Calculated properties

Ruddlesden-Popper Ca5Zr4O13, stress-free, space group Cmc21, the ideal Ruddlesden-Popper cell's axes a ≤ b, single domain at 0 K and fixed strain by r²SCAN+rVV10 with PBEsol's Born charges and ε∞ (remark: not checked against measurements) => total (electronic + ionic) dielectric constant along a 27.0, static κ along the b axis 27.0, static permittivity εc 27.8